Formula	Space group	Case	Method	Remark	Ionization potential [eV]	expt.
1T-hafnium disulfide	-	two-dimensional crystal, 1 layer	PBE+D3(BJ)	-	6.33	-
AlGaPAs	Pmc21	(010)-oriented surface, 20.4 Å film	DFT-PBE	-	5.01	-
zinc-blende Si0.5Ge0.5	-	(110)-oriented surface, 6.0 Å film, hydrogen-capped	HSE06@PBE	-	5.08	-
ordered InP0.4As0.6	R3m	(11-20)-oriented surface, 8.5 Å film	DFT-r2SCAN	-	5.26	-
HfTiN2Cl2	P21/m	two-dimensional crystal, 2 layers	rev-vdW-DF2	-	6.61	-
InGaAl2N4	I-4	(100)-oriented surface, 9.0 Å film	PBE0@PBE	-	5.95	-
galena (lead sulfide)	Fm-3m	(001)-oriented surface, 15.0 Å film	DFT-r2SCAN	-	4.54	PbS (Fm-3m): ionisation energy 5 eV (photoemission threshold)
ordered Hf0.75Zr0.25S2	-	two-dimensional crystal	DFT-r2SCAN	-	6.75	-
PtS2 (platinum disulfide)	Pnnm	(001)-oriented surface, 3.7 Å film	revPBE	-	4.93	-
Ga3ScAl2N6	P31m	(10-10)-oriented surface, 14.6 Å film	DFT-PBEsol	-	6.00	-
CdZnSeTe	R3m	(11-20)-oriented surface, 4.4 Å film	WC	-	5.56	-
Pt4Tl2Bi3I3	Cm	sheet, 2 layers	r2SCAN+D3(BJ)	doubtful	4.68	-